Task: estimate the LDA result for SbAl3N4 (space group P-43m).
Answer: calculated density 4.473 g/cm³, ⟨d_NN⟩ 1.957 Å, lattice parameter a 4.580 Å and mean Sb-site bond distance (CN = 4) 2.192 Å